When Ti on Zr's site next to interstitial F in monoclinic ZrO2 (P21/c) (charge -2, spin 1/2, about C1 symmetry, nucleus: Zr with 7 O at 2.08 to 2.25 Å, 3.39 Å from the atom with the most spin) is calculated with PBEsol on HSE06 geometries (remark: not checked against measurements), the C_Q(⁹¹Zr) is -23.6 MHz.